Simulation summary

When triclinic Ag₂HgAuCl₆ (space group P1) is calculated with r2SCAN+rVV10, the E_f is -0.60 eV per atom. When hexagonal MnV₃Se₈ (space group P6₃mc) is calculated with r2SCAN, the E_f is -0.75 eV per atom. When tetragonal ZrCo₂RuB (space group P4/mmm) is calculated with r2SCAN, the E_f is -0.37 eV per atom. When orthorhombic Tl₂CdTiO₄ (space group Pmn2₁) is calculated with r2SCAN+rVV10, the E_f is -1.83 eV per atom. When Ag7Au3In2 (space group Cmmm) is calculated with r2SCAN, the E_f is -0.02 eV per atom. We ran r2SCAN on RaSr2OsO6(O2) (space group P2/m) and found that its E_f is -2.07 eV per atom. We ran r2SCAN on monoclinic K₅AmO₆ (space group C2/m) and found that its E_f is -1.85 eV per atom. We ran r2SCAN on Tl2RhS3 (space group P21/m) and found that its E_f is -0.44 eV per atom.